Calculated properties

| Compound | Symmetry | Theory | Result |
|---|---|---|---|
| Cs1 I6 Mg1 Y1 | No. 149 | r2SCAN shifted to the HSE06 gap + spin-orbit coupling | refractive index at 589 nm (across c) 1.94; refractive index at 589 nm (along c) 1.91 |
| majindeite (Mg2Mo3O8) | - | r2SCAN+U shifted to the HSE06 gap | refractive index at 589 nm (across c) 2.92; refractive index at 589 nm (along c) 2.21 |
| Cr1 H6 Li3 | No. 167 | r2SCAN shifted to the HSE06 gap | refractive index at 589 nm (across c) 1.94; refractive index at 589 nm (along c) 1.90 |
| Co1 H4 Y1 | No. 63 | r2SCAN shifted to the HSE06 gap | refractive index at 589 nm (along a) 3.28; refractive index at 589 nm (along b) 3.41; refractive index at 589 nm (along c) 3.64 |
| Bi2 K2 Pa1 S6 | No. 12 | r2SCAN+rVV10 shifted to the HSE06 gap | refractive index at 589 nm (perpendicular to the ab plane) 2.30; refractive index at 589 nm (along a) 2.65; refractive index at 589 nm (along b) 2.67 |
| Al1 Au1 Te2 | No. 1 | r2SCAN+rVV10 shifted to the HSE06 gap | refractive index at 589 nm (at 35° from a) 3.12; refractive index at 589 nm (at 5° from b) 3.37; refractive index at 589 nm (at 37° from c) 3.91 |
| cesium manganese bromide | No. 194 | r2SCAN+U+rVV10 shifted to the HSE06 gap | refractive index at 589 nm (across c) 1.87; refractive index at 589 nm (along c) 1.89 |
| RbIrPbH6 | P3m1 | r2SCAN shifted to the HSE06 gap | refractive index at 589 nm (across c) 2.43; refractive index at 589 nm (along c) 2.06 |
| Ag1 Br1 Cl1 Na1 | No. 187 | r2SCAN+rVV10 shifted to the HSE06 gap | refractive index at 589 nm (across c) 1.83; refractive index at 589 nm (along c) 1.79 |
| K2 Mg1 Se6 Zr2 | No. 12 | r2SCAN+rVV10 shifted to the HSE06 gap | refractive index at 589 nm (perpendicular to the ab plane) 2.54; refractive index at 589 nm (along a) 3.13; refractive index at 589 nm (along b) 3.16 |
| La2 O4 Pt1 | No. 64 | r2SCAN shifted to the HSE06 gap | refractive index at 589 nm (along a) 2.20; refractive index at 589 nm (along b) 2.83; refractive index at 589 nm (along c) 2.83 |
| Mn(BF4)F | C2/c | r2SCAN+U shifted to the HSE06 gap | refractive index at 589 nm (along b) 1.38; refractive index at 589 nm (perpendicular to the bc plane) 1.38; refractive index at 589 nm (along c) 1.40 |